Simulation summary

ωB97X-D3(BJ) predicts that the reactant complex of the gas-phase protolysis Rh(CH2CHCH2)3 + CH3C(O)OH → Rh(CH2CHCH2)2(CH3C(O)O) + CH3CHCH2 (singlet) has a r_Rh–C (bond cleaved in the reaction) of 2.13 angstrom, a Rh–C Mayer BO (bond cleaved in the reaction) of 1.79, a r_H–O (bond cleaved in the reaction) of 0.98 angstrom, a H–O Mayer BO (bond cleaved in the reaction) of 0.88, a Rh-O bond distance (bond that forms during the reaction) of 3.62 angstrom and a Mayer bond order for the rhodium–oxygen bond established in the course of the reaction of 0.00.
ωB97X-D3(BJ) gives the transition state of the gas-phase protolysis Rh(EtCp)(CO)2 + PH3 → Rh(PH2)(CO)2 + EtCpH (singlet path; EtCpH: 1-ethylcyclopentadiene) a bond-breaking Rh···C distance of 2.31 angstrom, a Mayer bond order for the Rh-C bond being cleaved of 0.59, a bond-breaking H···P distance of 1.70 angstrom, a Mayer bond order for the H-P bond being cleaved of 0.48, a Rh···P separation in the nascent bond of 2.31 angstrom and a Mayer's bond order for the nascent rhodium-phosphorus bond of 0.75.
ωB97X-D3(BJ) gives the gas-phase ligand exchange Rh(MeCp)(chd) + Al(CH3)3 → Rh(CH3)(chd) + Al(MeCp)(CH3)2 (chd: 1,3-cyclohexadiene) a newly formed Rh–C bond distance in product 1 of 2.03 angstrom, a Mayer bond order between the newly bonded Rh and C atoms in the first product of 0.94, a Hirshfeld charge of Rh in the first product of 0.31 e, a length of the newly formed Al–C bond in the second product of 2.25 angstrom, a Mayer bond order of the new Al-C bond in the second product of 1.84 and a q(Al) (Hirshfeld, second product) of 0.49 e.
ωB97X-D3(BJ) gives the transition state of the gas-phase protolysis Rh(MeCp)(chd) + CH3CH2OH → Rh(CH3CH2O)(chd) + MeCpH (singlet path; MeCpH: 1-methylcyclopentadiene, chd: 1,3-cyclohexadiene) a bond-breaking Rh···C distance of 2.34 angstrom, a Mayer bond order for the Rh-C bond being cleaved of 0.78, a bond-breaking H···O distance of 1.31 angstrom, a Mayer bond order for the H-O bond being cleaved of 0.33, a Rh···O separation in the nascent bond of 2.04 angstrom and a Mayer's bond order for the nascent rhodium-oxygen bond of 0.40.
ωB97X-D3(BJ) gives the product complex (PC) for Rh(CH2CHCH2)(CO)2 + CH3SH → Rh(CH3S)(CO)2 + CH3CHCH2 (protolysis, gas phase) (singlet) a r_Rh–C (bond cleaved in the reaction) of 2.30 angstrom, a Rh–C Mayer BO (bond cleaved in the reaction) of 0.81, a r_H–S (bond cleaved in the reaction) of 4.45 angstrom, a H–S Mayer BO (bond cleaved in the reaction) of 0.00, a Rh-S bond distance (bond that forms during the reaction) of 2.30 angstrom and a Mayer bond order for the rhodium–sulfur bond established in the course of the reaction of 0.83.
ωB97X-D3(BJ) gives Rh(CH2CHCH2)(CO)2 + HBr → RhBr(CO)2 + CH3CHCH2 (gas-phase protonolysis) a length of the reacting Rh–C bond in the first reactant of 2.17 angstrom, a MBO(Rh–C) for the reacting bond in the first reactant of 1.51, a q(Rh) (Hirshfeld, reactant 1) of 0.16 e, a separation between the H and Br atoms of the second reactant's reacting bond of 1.42 angstrom and a Mayer bond order of the second reactant's reacting hydrogen–bromine bond of 0.99.